Task: estimate the optB88-vdW+SOC result for an aluminum substitutional on nickel (6-fold site) in ScNi5 (P6/mmm) (doped with 10% aluminum).
Answer: density of states within about 0.4 eV of the Fermi level 1.029 states/eV per atom and largest spin moment on one atom 0.035 μB

Q: What does HSE06 give for a (010)-oriented MgCdTe2 surface (C2/m) (film thickness 8.4 Å)?
A: The calculated band gap is 0.9 eV.